An In atom (neighbours O at 2.04, 2.08, 2.32, 2.38 and 2.52 Å; H at 1.87 Å; nearest metal In at 3.09 Å; 1.87 Å from the defect) at interstitial H (charge -1; as H on metal; nearest metals In at 1.9 Å, In at 1.9 Å, In at 2.3 Å, In at 3.0 Å and Zn at 3.6 Å) in amorphous indium-zinc oxide (5:1 In:Zn) was studied in HSE06 on r2SCAN geometries (remark: such values missed their lab check, which had only other elements; a learned potential made the glass; usually not the lowest form at this charge), where its ¹¹⁵In NMR quadrupolar coupling parameter C_Q equals 293 MHz and its quadrupolar asymmetry parameter η_Q equals 0.18.
Within HSE06 on r2SCAN geometries, an In atom (with a share of the trapped electrons; neighbours O at 2.12, 2.16, 2.31 and 2.39 Å; nearest metal Zn at 3.13 Å; 1.86 Å from the defect) at an O vacancy (charge 0; the missing O was bonded to 4 In; nearest metals In at 1.9 Å, In at 2.3 Å, In at 2.6 Å, In at 2.6 Å and In at 2.8 Å) in non-crystalline In–Ga–Zn oxide with [In]:[Ga]:[Zn] = 3:1:1 (remark: such values missed their lab check, which had only other elements; a learned potential made the glass; it may ionize in a larger cell) is found to have a ¹¹⁵In NMR quadrupolar coupling parameter C_Q of -179 MHz and a quadrupolar asymmetry parameter η_Q of 0.55.
Within HSE06 on r2SCAN geometries, an In atom (bonded to 4 O and 1 H; to 5 O without the defect; 1.86 Å from the defect) at an O vacancy holding two H (charge 0; as two H on metals; the missing O was bonded to 2 In and 1 Zn; nearest metals Zn at 1.8 Å, In at 1.9 Å, In at 2.4 Å, In at 3.1 Å and Zn at 3.6 Å) in amorphous indium-zinc oxide (1:2 In:Zn) (remark: such values missed their lab check, which had only other elements; a learned potential made the glass) is found to have a ¹¹⁵In NMR quadrupolar coupling parameter C_Q of -100 MHz.
An In atom (bonded to 5 O at 2.05 to 2.28 Å) in amorphous indium-zinc oxide (2:1 In:Zn) (no defects, quench #3) was studied in r2SCAN with semicore states (remark: such values missed their lab check, which had only other elements; a learned potential made the glass), where its ¹¹⁵In NMR quadrupolar coupling parameter C_Q equals -204 MHz.
Within LAK on r2SCAN geometries, an In atom (bonded to 6 O; 2.82 Å from the defect) at interstitial H (charge +1; as a hydroxyl; nearest metals In at 2.4 Å, In at 2.6 Å, In at 2.6 Å, In at 2.8 Å and In at 2.9 Å) in amorphous indium-gallium oxide (3:1 In:Ga) (remark: such values missed their lab check, which had only other elements; a learned potential made the glass) is found to have a ¹¹⁵In NMR quadrupolar coupling parameter C_Q of -195 MHz.
An In atom (neighbours O at 2.08, 2.15, 2.24 and 2.31 Å; H at 1.76 Å; nearest metal Zn at 2.95 Å; 1.76 Å from the defect) at interstitial H (charge -1; as H on metal; nearest metals In at 1.8 Å, Zn at 2.5 Å, Zn at 2.6 Å, Zn at 2.7 Å and Zn at 3.2 Å) in amorphous indium-zinc oxide (1:3 In:Zn) was studied in HSE06 on r2SCAN geometries (remark: such values missed their lab check, which had only other elements; a learned potential made the glass; usually not the lowest form at this charge), where its ¹¹⁵In NMR quadrupolar coupling parameter C_Q equals -318 MHz and its quadrupolar asymmetry parameter η_Q equals 0.55.
Within HSE06 on r2SCAN geometries, an In atom (bonded to 5 O; 3.33 Å from the defect) at interstitial H (charge -1; as H on metal; nearest metals Ga at 1.7 Å, Ga at 1.9 Å, Ga at 2.8 Å, Ga at 2.9 Å and In at 3.3 Å) in non-crystalline In–Ga–Zn oxide with [In]:[Ga]:[Zn] = 3:2:1 (remark: such values missed their lab check, which had only other elements; a learned potential made the glass; usually not the lowest form at this charge) is found to have a ¹¹⁵In NMR quadrupolar coupling parameter C_Q of 237 MHz.
An In atom (bonded to 5 O; 2.60 Å from the defect) at two interstitial H from a split H2 (charge 0; as one H on metal and a hydroxyl; the metals nearest to either H are In at 1.8 Å, In at 2.6 Å, In at 2.6 Å, In at 2.6 Å and In at 2.7 Å) in non-crystalline In–Ga–Zn oxide with [In]:[Ga]:[Zn] = 4:1:1 was studied in DFT (r2SCAN) (remark: such values missed their lab check, which had only other elements; a learned potential made the glass), where its ¹¹⁵In NMR quadrupolar coupling parameter C_Q equals 238 MHz and its quadrupolar asymmetry parameter η_Q equals 0.43.
An In atom (bonded to 6 O; 3.72 Å from the defect) at interstitial H (charge -1; as H on metal; nearest metals In at 1.7 Å, Zn at 2.2 Å, Ga at 3.0 Å, In at 3.1 Å and In at 3.5 Å) in non-crystalline In–Ga–Zn oxide with [In]:[Ga]:[Zn] = 10:1:1 was studied in DFT (r2SCAN) (remark: such values missed their lab check, which had only other elements; a learned potential made the glass; usually not the lowest form at this charge; includes a lasting rearrangement of the glass), where its ¹¹⁵In NMR quadrupolar coupling parameter C_Q equals 294 MHz and its quadrupolar asymmetry parameter η_Q equals 0.17.
An In atom (bonded to 6 O at 2.07 to 2.35 Å) in non-crystalline In–Ga–Zn oxide with [In]:[Ga]:[Zn] = 5:1:6 (no defects, quench #5) was studied in r2SCAN with semicore states (remark: such values missed their lab check, which had only other elements; a learned potential made the glass), where its ¹¹⁵In NMR quadrupolar coupling parameter C_Q equals -216 MHz.
An In atom (bonded to 5 O; 2.87 Å from the defect) at an O vacancy with one H 2.6 Å away (charge -1; as H on metal; the missing O was bonded to 2 In and 1 Ga; the metals nearest to the vacant site are In at 1.4 Å, In at 1.9 Å, Ga at 2.2 Å, In at 3.4 Å and In at 3.4 Å) in amorphous In-Ga oxide (In:Ga = 2:1) was studied in HSE06 on r2SCAN geometries (remark: such values missed their lab check, which had only other elements; a learned potential made the glass; metals trap two of the electrons, and in HSE06 such forms are almost never as stable as charge +1), where its ¹¹⁵In NMR quadrupolar coupling parameter C_Q equals 304 MHz.
Within HSE06 on r2SCAN geometries, an In atom (bonded to 5 O; 3.88 Å from the defect) at an O vacancy holding one H (charge +1; as H on metal; the missing O was bonded to 1 In, 2 Ga and 1 Zn; nearest metals Ga at 1.8 Å, Zn at 1.8 Å, In at 2.2 Å, Ga at 2.9 Å and In at 3.7 Å) in non-crystalline In–Ga–Zn oxide with [In]:[Ga]:[Zn] = 2:1:1 (remark: such values missed their lab check, which had only other elements; a learned potential made the glass) is found to have a ¹¹⁵In NMR quadrupolar coupling parameter C_Q of -233 MHz.
Within LAK on r2SCAN geometries, an In atom (with a share of the trapped electrons; neighbours O at 2.18, 2.20, 2.27 and 2.34 Å; nearest metal Zn at 2.80 Å; 4.44 Å from the defect) at interstitial H (charge -1; as a hydroxyl; nearest metals Zn at 2.3 Å, Zn at 2.3 Å, Zn at 2.5 Å, Zn at 2.6 Å and Zn at 2.8 Å) in non-crystalline In–Ga–Zn oxide with [In]:[Ga]:[Zn] = 2:1:3 (remark: such values missed their lab check, which had only other elements; a learned potential made the glass; metals trap two of the electrons, and in HSE06 such forms are almost never as stable as charge +1; includes a lasting rearrangement of the glass) is found to have a ¹¹⁵In NMR quadrupolar coupling parameter C_Q of -215 MHz and a quadrupolar asymmetry parameter η_Q of 0.25.
An In atom (bonded to 5 O; 3.34 Å from the defect) at an O vacancy (charge +2; the missing O was bonded to 3 In and 1 Zn; nearest metals Zn at 1.8 Å, In at 2.5 Å, In at 2.7 Å, In at 2.7 Å and Zn at 3.0 Å) in amorphous indium-zinc oxide (1:1 In:Zn) was studied in HSE06 on r2SCAN geometries (remark: such values missed their lab check, which had only other elements; a learned potential made the glass; includes a lasting rearrangement of the glass), where its ¹¹⁵In NMR quadrupolar coupling parameter C_Q equals -107 MHz.
Within LAK on r2SCAN geometries, an In atom (bonded to 5 O; 3.88 Å from the defect) at an O vacancy (charge 0; the missing O was bonded to 2 Ga and 1 Zn; nearest metals Zn at 1.6 Å, Ga at 1.7 Å, Ga at 2.3 Å, Ga at 2.8 Å and Zn at 3.7 Å) in non-crystalline In–Ga–Zn oxide with [In]:[Ga]:[Zn] = 1:2:1 (remark: such values missed their lab check, which had only other elements; a learned potential made the glass) is found to have a ¹¹⁵In NMR quadrupolar coupling parameter C_Q of 152 MHz.
An In atom (bonded to 5 O at 2.09 to 2.18 Å) in non-crystalline In–Ga–Zn oxide with [In]:[Ga]:[Zn] = 5:1:3 (no defects, quench #5) was studied in r2SCAN with semicore states (remark: such values missed their lab check, which had only other elements; a learned potential made the glass), where its ¹¹⁵In NMR quadrupolar coupling parameter C_Q equals 266 MHz.